First-principles data

DFT-r2SCAN gives the (110) surface of tetragonal Mg₃IrAu₂ [P4/mmm] (8.8 Å film) a mean distance to the closest neighbouring atom of 2.713 Å, a distance between the top and bottom atomic planes of the slab of 6.884 Å and a shortest interatomic contact of 2.600 Å.

r²SCAN+rVV10 gives a sheet of CoPtSe4 [C2/m] (2 layers) a mean distance to the closest neighbouring atom of 2.391 Å, a thickness d from the bottommost to the topmost atom of 7.732 Å and an average layer spacing d_avg of 5.084 Å.

DFT-HSE06 gives the (112̄0) surface of rhombohedral Al₅As₂Sb₃ [R3m] (8.4 Å film) a mean distance to the closest neighbouring atom of 2.543 Å, a distance between the top and bottom atomic planes of the slab of 7.229 Å and a shortest interatomic contact of 2.420 Å.

DFT-r2SCAN gives the (111) surface of AuCu3-type YTl₃ [Pm3̄m] (8.1 Å film) a mean distance to the closest neighbouring atom of 3.262 Å, a distance between the top and bottom atomic planes of the slab of 5.820 Å and a shortest interatomic contact of 3.205 Å.

DFT-r2SCAN predicts that the (101) surface of Ti4SiBi2 [I4/mcm] (11.1 Å film) has a mean distance to the closest neighbouring atom of 2.613 Å, a distance between the top and bottom atomic planes of the slab of 10.02 Å and a shortest interatomic contact of 2.457 Å.

DFT-HSE06 predicts that the (100) surface of tetragonal LiMgBN₂ [I4̄m2] (15.1 Å film) has a mean distance to the closest neighbouring atom of 1.618 Å, a distance between the top and bottom atomic planes of the slab of 13.31 Å and a shortest interatomic contact of 1.316 Å.

DFT-r2SCAN gives the (110) surface of tetragonal MgHfZrZn [P4mm] (6.5 Å film) a mean distance to the closest neighbouring atom of 2.865 Å, a distance between the top and bottom atomic planes of the slab of 4.437 Å and a shortest interatomic contact of 2.778 Å.

DFT-r2SCAN predicts that the (101̄0) surface of hexagonal Sc₆RuP₂ [P6̄2m] (12.4 Å film) has a mean distance to the closest neighbouring atom of 2.688 Å, a distance between the top and bottom atomic planes of the slab of 10.88 Å and a shortest interatomic contact of 2.600 Å.

DFT-r2SCAN predicts that the (110) surface of tetragonal Hf₂Ru [P4/mmm] (9.1 Å film) has a mean distance to the closest neighbouring atom of 2.738 Å, a distance between the top and bottom atomic planes of the slab of 6.861 Å and a shortest interatomic contact of 2.634 Å.

DFT-r2SCAN predicts that the (100) surface of monoclinic Na₅GaGe₂ [P2₁/m] (11.1 Å film) has a mean distance to the closest neighbouring atom of 2.734 Å, a distance between the top and bottom atomic planes of the slab of 9.908 Å and a shortest interatomic contact of 2.299 Å.

DFT-r2SCAN gives the (100) surface of tetragonal PtNiSi [P4/nmm] (12.4 Å film) a mean distance to the closest neighbouring atom of 2.315 Å, a distance between the top and bottom atomic planes of the slab of 10.63 Å and a shortest interatomic contact of 2.268 Å.

DFT-r2SCAN gives the (100) surface of tetragonal YbRu₂Si₂ [I4/mmm] (4.1 Å film) a mean distance to the closest neighbouring atom of 2.453 Å, a distance between the top and bottom atomic planes of the slab of 2.145 Å and a shortest interatomic contact of 2.319 Å.

DFT-HSE06 predicts that the (010) surface of monoclinic MgMnBi₂S₄Br₂ [C2/m] (7.8 Å film) (remark: not the ground state) has a mean distance to the closest neighbouring atom of 2.520 Å, a distance between the top and bottom atomic planes of the slab of 6.401 Å and a shortest interatomic contact of 2.439 Å.

DFT-r2SCAN gives the (110) surface of cubic Ti₃Ru [Fm3̄m] (11.0 Å film) a mean distance to the closest neighbouring atom of 2.641 Å, a distance between the top and bottom atomic planes of the slab of 9.380 Å and a shortest interatomic contact of 2.520 Å.

DFT-r2SCAN gives the (001) surface of tetragonal Mn₃Si₄ [I4/mmm] (9.2 Å film) a mean distance to the closest neighbouring atom of 2.359 Å, a distance between the top and bottom atomic planes of the slab of 7.666 Å and a shortest interatomic contact of 2.315 Å.

DFT-PBEsol gives a film, in (101̄0) orientation, of TaCrAlC (about 8 Å thick (on the ordered crystal's own axes), with Ti for the outermost Al) (remark: doubtful) a mean distance to the closest neighbouring atom of 2.135 Å, a thickness d from the bottommost to the topmost atom of 6.693 Å and a dNN between a substituted site and the rest of the film of 2.279 Å.